Calculations on a neutral vacant Zn site (Vac_Zn) (site 1 of 5) in Zn5Mg3S5Se3 [P3m1] (pure-element reservoirs, 64-atom supercell) with r2SCAN+SOC (remark: doubtful: it includes the strain energy of another functional's geometry) yield a formation energy of 3.61 eV.

When bulk V3B2 (P4/mbm) is measured, the band gap is 0 eV (metallic, no gap). Calculations on V3B2 (100) [P4/mbm] (8.5 Å thick) with DFT (LDA) yield a calculated band gap of 0.00 eV.

Calculations on a Re-for-Mo substitution (Re_Mo) in fergusonite-type MoCaO4 (substituted fraction x = 1/4) with hybrid DFT (HSE06) yield a lattice constant a of 5.242 Å, a lattice constant c of 11.48 Å, a mean distance from the doped site to its 4 nearest neighbours of 1.777 Å and a change in volume per atom of 0.221 %.

Calculations on Hg2Cd3SeTe4 (11-20) [R3m] (4.5 Å thick) with N12-SX yield a calculated band gap of 2.36 eV.

With DFT (r2SCAN), we obtain for ZnRh2Y2 (100) [Immm] (10.2 Å thick) a surface energy of 1.46 J/m2.

Calculations on a neutral Hf interstitial in Hf3Fe2In [P4/mmm] (24-atom cell) with MS-B86bl (remark: doubtful) yield a net spin moment of the cell of 0.001 μB and a largest spin moment on one atom of 0.004 μB.

Calculations on MoRh2Cu [I4/mmm] with BEEF-vdW (remark: doubtful: it includes the strain energy of another functional's geometry) yield a formation energy of -0.10 eV/atom.

Calculations on NiMnSe3 [R-3] with hybrid DFT (HSE06) (remark: doubtful) yield a largest spin moment on one atom of 3.529 μB.

With PET-OMAD-S (machine-learned potential), we obtain for PbTe3 (100) [P4/nmm] (6.7 Å thick) a surface energy of 0.35 J/m2.

Calculations on a F-for-O substitution (F_O) (site 2 of 6) in TaScMgO5 [Amm2] (substituted fraction x = 1/30) with DD-PBE0 yield a calculated widest gap near the Fermi level of 4.634 eV, a calculated gap between filled and empty levels of 1.616 eV, a net spin moment of the cell of 1 μB and a largest spin moment on one atom of 0.346 μB.

Calculations on Ag substituting for Pt in VPt3 [P63/mmc] (1 in 18) with HISS (remark: doubtful: the cells may be in different spin or electronic states, so their differences needn't come from the stated change) yield a density of states within about 0.4 eV of the Fermi level of 0.453 states/eV per atom, a spin polarisation near the Fermi level of 25.45 %, a net spin moment of the cell of 9.642 μB and a largest spin moment on one atom of 1.959 μB.

With DFT (PBEsol), we obtain for GaCsSe2 [C2] a lattice constant a of 12.80 Å, a lattice constant b of 7.573 Å and a lattice constant c of 6.270 Å.